DFT results

V$_2$W$_5$(0 0 1) surface [C2/m, no. 12], 13.7 Å thick film | r²SCAN+SOC (remark: doubtful: it includes the strain energy of another functional's geometry) | surface energy σ 4.00 J/m2